compound; space group; functional; ΔH_f [eV/atom]
LaFe2P2; I4/mmm; DFT-r2SCAN; -0.92